DFT results

Task: estimate the GGA-PBEsol result for Ti3RuCN3 (space group R3m, rhombohedral).
Answer: formation energy -1.20 eV per atom

Q: What does SevenNet-0 (machine-learned potential) give for RuCu3 (space group Pm-3m, cubic)?
A: The formation energy is 0.27 eV per atom.

Q: What does HSE give for Ba3CaZn4Ge4 (space group C2/m, monoclinic)?
A: The formation energy is -0.54 eV per atom.

Task: estimate the r2SCAN+D3(BJ)-ATM result for Zn2ScAl3O8 (space group R-3m).
Answer: formation energy -2.96 eV per atom

Task: estimate the r2SCAN+D3(BJ) result for LuTaSe4 (space group P2/c, monoclinic).
Answer: formation energy -1.23 eV per atom

Task: estimate the AM05 result for Cd7S4Se3 (space group R3m, rhombohedral) (remark: doubtful: it includes the strain energy of another functional's geometry).
Answer: formation energy -0.57 eV per atom

Task: estimate the DFT-LDA result for ZrPtNi4 (space group F-43m, cubic).
Answer: formation energy -0.55 eV per atom

Q: What does DFT-LDA give for Ta4Nb2Mo5W (space group I4/mmm, tetragonal) (remark: doubtful: it includes the strain energy of another functional's geometry)?
A: The formation energy is -0.15 eV per atom.